DFT results

PBEsol on rescaled r²SCAN geometries predicts that a free-standing 2.32 nm thick (0001) film of vanadium disilicide (#180) (11 atomic layers) has a highest atom-resolved magnetic moment of 1.03 Bohr magnetons, a minimum local magnetic moment (negative if antiparallel to the largest) of -0.01 Bohr magnetons and a Σμ_i over all atoms in the 33-atom cell of 2.40 Bohr magnetons.
PBEsol on rescaled r²SCAN geometries gives a free-standing 1.13 nm thick (112) film of NbAs (I41md) (10 atomic layers, unlike faces with the top one Nb-terminated, with 3.2 H atoms/nm² adsorbed in an ordered layer on the top face) (remark: functionals differ widely on its moments) a highest atom-resolved magnetic moment of 0.00 Bohr magnetons.